Compound  Case  Method  Remark  Result
decomposition of adsorbed CCHCHC(C)CHC to adsorbed CCHCHCCHC and adsorbed atomic carbon on the Ir(111) surface  -  r²SCAN+rVV10//rev-vdW-DF2  not checked against measurements  reaction energy with each species adsorbed separately -0.01 eV
non-crystalline In-Zn oxide of metal composition In:Zn = 2:1  O atom (bonded to 4 In; 3.04 Å from the defect) (the higher in coupling of 2 such) at an O vacancy holding two H (charge +2; as one H on metal and a hydroxyl; the missing O was bonded to 4 In; nearest metals In at 2.1 Å, In at 2.2 Å, In at 2.7 Å, In at 3.1 Å and In at 3.5 Å)  LAK on r²SCAN geometries  such values missed their lab check; a learned potential made the glass  ¹⁷O C_Q -2.18 MHz
InSb (indium monoantimonide)  Mg_In center, chemical potentials referenced to the elemental phases  rev-vdW-DF2 with HSE06 band edges  an unsure finite-size correction; not checked against measurements  formation energy for EF in the middle of the band gap -0.09 eV; energetically most favorable charge state, Fermi level halfway between VBM and CBM -1 e
Co(iPr-amd)2 adsorbed on Al/Co-terminated CoAl(110)  iPr-amd: N,N'-diisopropylacetamidinate  detailed balance with unit sticking on optB88-vdW//rev-vdW-DF2  the same calculation in rev-vdW-DF2 missed its lab check on binding energies; the program warned about an electronic state  log10(k_des/s⁻¹) at 200 °C -10.2; log10(k_des/s⁻¹) at 300 °C -4.7; log10(k_des/s⁻¹) at 400 °C -0.9
amorphous InGaZnO_x (In/Ga/Zn molar ratio 1/1/2)  O atom (bonded to 2 Ga and 1 Zn; 3.72 Å from the defect) (the higher in coupling of 2 such) at interstitial H (charge +1; as a hydroxyl; nearest metals Zn at 2.4 Å, Zn at 2.6 Å, Zn at 2.9 Å, In at 2.9 Å and In at 3.4 Å)  HSE06 on r²SCAN geometries  such values missed their lab check; a learned potential made the glass  ¹⁷O C_Q 6.11 MHz
gas-phase dissociative electron attachment e⁻ + Ru(C4H6) → Ru⁻ + 1,3-C4H6  ligand: butadiene  ωB97M-V//ωB97X-D3(BJ)  not checked against measurements; an atom's spin-orbit lowering may be too small  thermochemical threshold at 0 K 1.36 eV
hydroxyl-terminated α-Al2O3(0001), 15.3 bridging OH per nm²  reaction O-H* + O-Co(C5H5)* → (O)2Co* + CpH (later ligand exchange; following O-H* + CoCp2 → O-Co(C5H5)* + CpH; the grafted Co is bonded to one O and two OH of the surface), 1.37 nm² surface cell  transition-state theory on RPBE//r²SCAN+rVV10  r2SCAN+rVV10 missed its lab check on barriers; a spin crossing wasn't calculated; the products lie above the transition state; the reference surface isn't in its lowest form; the surface rearranged as it relaxed  decadic logarithm of the kinetic constant in 1/s from the starting configuration of the reaction path at 100 °C -5.9; decadic logarithm of the kinetic constant in 1/s from the starting configuration of the reaction path at 200 °C -2.1; decadic logarithm of the kinetic constant in 1/s from the starting configuration of the reaction path at 300 °C 0.4; decadic logarithm of the kinetic constant in 1/s from the starting configuration of the reaction path at 400 °C 2.2
amorphous InGaZnO_x (In/Ga/Zn molar ratio 2/1/1)  In atom (bonded to 6 O; 2.22 Å from the defect) at an O vacancy (charge +2; the missing O was bonded to 4 In; nearest metals In at 2.1 Å, In at 2.2 Å, In at 2.6 Å, In at 2.9 Å and In at 3.5 Å)  r2SCAN meta-GGA  not checked against measurements; a learned potential made the glass; without the cell's charged background, about 0.2 eV higher per unit of positive charge; with the core hole its sign may differ  initial-state contribution to the In 1s binding energy shift from the average over In atoms in the defect-free film 0.33 eV; initial-state In 1s core-level shift (CLS) from the same atom's binding energy in the pristine structure 0.16 eV